Calculated properties

crystal & case & method & remark & result \\
\hline
a free-standing (101) film of 8 cation layers cut from polar orthorhombic (Pca21) HfO2 & polar axis c, in-plane lattice relaxed, with areas as cut, with 1 × (OH⁻ added on the positive face and H⁺ added on the negative face) per 36 Å² cell & LDA on r²SCAN+rVV10 geometries & not checked against measurements & γ_surf (mean of both faces, relative to the crystal and free H2O at 0 K) 1.28 J m⁻²; E − E_ref (ref.: bulk monoclinic P21/c with isolated H2O at 0 K) 411.5 meV per cation; energy of the uncleaved crystal above the bulk monoclinic phase (space group P21/c) 48.6 meV per cation \\
gas-phase dissociation PdH(acac) → Pd(acac) + H & acac: acetylacetonato & ωB97M-V//ωB97X-D3(BJ) & not checked against measurements & BDE at 0 K 2.17 eV \\
the gas-phase dissociative electron attachment e⁻ + AlH2(SiH3) → AlH(SiH3)⁻ + H & - & CCSD(T)//ωB97X-D3(BJ) & not checked against measurements & reaction threshold energy from thermochemistry at 0 K 1.97 eV \\
w-CoO(0001) with a bridging OH density of 5.7 × 10¹⁴ cm⁻² (Co native oxide model) & reaction Ru(dmbd)(CO)3 → Ru(dmbd)(CO)2* + CO (Ru(dmbd)(CO)3 = tricarbonyl(2,3-dimethylbutadiene)ruthenium), 1.40 nm² cell, gas at 10 Pa & transition-state theory on rev-vdW-DF2//r²SCAN+rVV10 & not checked against measurements; this method nearly closes the oxide's gap & log10 k in s⁻¹ for the product desorption step at 250 °C 12.5 \\